Calculated properties

Crystal; Symmetry; Functional; Remark; ΔHf [eV/atom]
BaLaGa2Ge2; P-3m1, no. 164; r2SCAN+D3(BJ); doubtful: it includes the strain energy of another functional's geometry; -0.76